r2SCAN+rVV10 predicts that tetragonal Ag2CuBr4 (I-42m) has a shortest Cu–Br bond length of 2.39 Å and a shortest Ag–Br bond length of 2.72 Å.
DFT-r2SCAN predicts that hexagonal Sn (P6/mmm) has a formation energy from the elements of 0.14 eV atom⁻¹. As measured, Sn (grey tin, Fd-3m) has a formation enthalpy of -2.09 kJ/mol (298 K, relative to white tin).